According to PBEsol, ordered Hg₀.₅Cd₀.₅S₀.₇₅Te₀.₂₅ (P4mm, tetragonal) has a reflectance R at λ = 589 nm of 32.31 %, an index of refraction at 589 nm of 3.239, an absorption index k at 589 nm of 1.083, an index of refraction at 193 nm of 1.565 and an absorption index k at 193 nm of 1.706. At the PET-OMat-S (machine-learned potential) level, Ti5Cr3C2N2 (C2) shows a frequency of the lowest Γ-point optical mode (negative values denote imaginary frequencies) of -50.76 cm⁻¹. According to BLYP, TiMnRuAl (F-43m) (spins up-up-down-down) has a largest single-site spin moment (m_max) of 1.802 μB. At the PBEsol level, TiFeGa (I4mm, tetragonal) (on the lattice of VFeGa) shows an electronic density of states near the Fermi level (within about 0.2 eV) of 1.075 states/eV per atom, a mean carrier speed at the Fermi energy of 1.864 10⁵ m/s, a G_H of 72.74 GPa, an E_VRH of 197.9 GPa, an elastic constant C11 of 343.7 GPa and an elastic constant C12 of 168.6 GPa. At the HSE06 level, Ca₂HfMoO₆ (Fm3̄m, cubic) shows a calculated bandgap of 0.0 eV. According to PET-OMat-S (machine-learned potential), Mo8Ir (I4/mmm) has a bulk modulus B of 249 GPa. According to PBEsol, CsVSe₂ (C2/c, monoclinic) (spins ferromagnetic) has a lattice constant a of 7.562 Å, a unit-cell edge length b of 12.64 Å, a lattice constant c of 5.737 Å, a mass density of 4.461 g/cm^3, a mean nearest-neighbour distance of 2.674 Å and a ∠(a, c) of the conventional cell of 111.9 deg. According to r²SCAN, Cd₃CaO₄ (Cmmm, orthorhombic) (+1% biaxial strain in the (001) plane) has a calculated smallest valence-to-conduction band gap at the same k-point of 0.733 eV. According to PBEsol, CdZn5S5Se (P3m1) has an orientationally averaged effective hole mass (harmonic average) of 0.397 m₀, a G_H of 28.79 GPa, an E_VRH of 76.18 GPa, an elastic constant C11 of 110.2 GPa and an elastic constant C12 of 54.13 GPa. At the PBEsol level, Ca₃AlO₄F (I4/mcm, tetragonal) shows an E_f of -3.2 eV atom⁻¹. According to r²SCAN, V₂WO₈ (P1, triclinic) (P1 order with 30% unlike pairs) has a mass density of 4.920 g/cm^3, a mean nearest-neighbour distance of 1.721 Å, a lattice constant a of 5.278 Å, a unit-cell edge length b of 5.320 Å and a lattice constant c of 10.13 Å. At the r²SCAN level, Mg4La4Al3CdIn4 (P-43m) shows an E_f of -0.3 eV atom⁻¹. According to r²SCAN, Al₅N₂PAs₂ (R3m, rhombohedral) (R3m order with 10% unlike pairs) has a relative energy taking the R3m atomic ordering with 20% unlike-species pairs as zero of -0.880 meV/atom. At the BEEF-vdW level, VSn2 (I4/mcm) shows an electronic density of states near the Fermi level (within about 0.2 eV) of 0.796 states/eV per atom and a relative energy E_rel (reference: P6422 structure) of -190.1 meV/atom. According to r²SCAN, Ti₂GaC (R3m, rhombohedral) (+2% uniaxial strain along [1-100]) has a lattice constant a of 3.102 Å, a lattice constant c of 20.12 Å, a mass density of 5.335 g/cm^3, a mean nearest-neighbour distance of 2.285 Å, a shortest Ti–neighbor distance in the first coordination shell of 2.092 Å and a maximum first-shell bond length around titanium of 2.146 Å. According to GFN1-xTB (tight binding), 4H-SiC (P63mc) has a calculated smallest valence-to-conduction band gap at the same k-point of 3.118 eV. Experiment gives SiC (3C, F-43m) a smallest direct gap of 6.0 eV (298 K).